HSE06 hybrid DFT gives the point defect La<sub>Hf</sub> in ordered Hf<sub>0.5</sub>Zr<sub>0.5</sub>O<sub>2</sub> [P-1] (ordered phase of the alloy) a displacement of La from the lattice site in charge state +1 of 0.28 Å.